Calculated properties

EAM (force field) predicts that the (101) surface of Pt2Ag3 (space group I4/mmm) (8.3 Å film) has a surface energy of 1.66 J/m2.

PET-MAD-S 1.6 (machine-learned potential) gives ZnAg8Au2 (001) (space group C2/m) (12.3 Å film) a surface energy of 1.12 J/m2.

HSE gives In9Rh2 (001) (space group P2_1/c) (14.5 Å film) (remark: doubtful: it includes the strain energy of another functional's geometry) a surface energy of 0.81 J/m2.

SevenNet-l3i5 (machine-learned potential) gives AlCoMn2 (110) (space group P4mm) (4.0 Å film) a surface energy of 1.77 J/m2.

GGA-PBEsol predicts that InCuPtMg (110) (space group F-43m) (9.0 Å film) has a surface energy of 0.99 J/m2.

r²SCAN gives the (010) surface of CaMg2Ir (space group Cmcm) (10.2 Å film) a surface energy of 0.68 J/m2.

GGA-PBEsol predicts that W6Ta (10-10) (space group R-3) (10.3 Å film) has a surface energy of 3.74 J/m2.

HSE predicts that the (11-20) surface of CaCu2As2 (space group P-3m1) (6.0 Å film) (remark: doubtful: it includes the strain energy of another functional's geometry) has a surface energy of 0.74 J/m2.

HSEsol gives NiCoSrP2 (100) (space group I-4m2) (5.7 Å film) (remark: doubtful: it includes the strain energy of another functional's geometry) a surface energy of 1.35 J/m2.

vdW-DF3-opt1 gives AlB2P2As (100) (space group C2) (10.3 Å film) (remark: doubtful: it includes the strain energy of another functional's geometry) a surface energy of 1.39 J/m2.

GGA-PBEsol predicts that AlInAsSb (11-20) (space group P3m1) (4.3 Å film) has a surface energy of 0.43 J/m2.

LDA predicts that TiY8 (100) (space group I4/mmm) (10.4 Å film) (remark: doubtful: it includes the strain energy of another functional's geometry) has a surface energy of 1.25 J/m2.